According to PBEsol+SOC, As1 Ga1 In1 Sb1 in P4/mmm, #123 has a DOS near E_F (about ±0.2 eV) of 0.521 states/eV per atom and a mean carrier speed at the Fermi energy of 8.306 10⁵ m/s.
According to GGA-PBEsol, Fe3Co3PdNi5 in Pmm2 (at 4 GPa) has a cell parameter a of 3.512 Å, a lattice parameter b of 3.548 Å, a c lattice constant of 10.48 Å, a crystal density of 9.463 g/cm³, a mean NN distance of 2.452 Å and a shortest Co–neighbor distance in the first coordination shell of 2.434 Å.